Crystal	Space group	System	Theory	Calculated band gap [eV]
KAgZrF6	P312	at 20 GPa	LDA	1.8
rhombohedral Sn2Ge2SSe3	R3m	-	LDA	0.2
rhombohedral Na2CdSnCl6	R3	-	optB88-vdW	2.8
CdSiCl6	R-3	-	DD-r2SCANH+SOC	4.9
hexagonal Mg3BN3	P63/m	at 12 GPa	DSH	4.1
AlInGa2As3Sb	Amm2	-	HSE	0.3
rhombohedral ScZnGa2	R-3m	-	r²SCAN	0.0
tetragonal SrMg2SnSi	I4mm	-	HSE	0.0